{"compound": "niobium copper silicide (Nb2CuSi2)", "space_group": "Immm", "system": "(110) surface plane", "method": "r²SCAN", "surface formation energy [J/m²]": 1.86}
{"compound": "indium sulfide (In11S16)", "space_group": "P-4m2", "system": "(113) surface plane", "method": "r²SCAN", "surface formation energy [J/m²]": 0.39}